Calculated properties

Formula; Space group; System; Theory; Remark; Result; measured
CuHg2BS4; I-4; Ag substituting for Hg (site 1 of 2), 1 in 8; DFT (PBEsol); -; "calculated maximum bandgap in the neighbourhood of the Fermi energy 0.360 eV; calculated gap between the highest occupied and lowest unoccupied levels 0.000 eV"; -
monoclinic ordered In₀.₅Ga₀.₅P; #8; Sn atom occupying an In lattice site (site 1 of 2), Sn doping level: 12.5%; mBJ; -; "calculated maximum bandgap in the neighbourhood of the Fermi energy 1.688 eV; calculated gap between the highest occupied and lowest unoccupied levels 0.000 eV"; undoped In0.5Ga0.5P (alloy, F-43m): band gap = 1.85 eV (direct)
orthorhombic cadmium selenide; #59; As atom occupying a Se lattice site (site 1 of 2), on 1 of 12 sublattice sites; r2SCAN+rVV10; -; "calculated maximum bandgap in the neighbourhood of the Fermi energy 0.865 eV; calculated gap between the highest occupied and lowest unoccupied levels 0.000 eV"; undoped CdSe (phase not stated): band gap = 1.74 eV (bulk, direct)
monoclinic potassium lithium thorium sulfide K₂Li₂ThS₄; #12; P atom occupying a S lattice site (next to 1 Li), on 1 of 16 sublattice sites; DD-r2SCANH; doubtful; calculated maximum bandgap in the neighbourhood of the Fermi energy 2.172 eV; -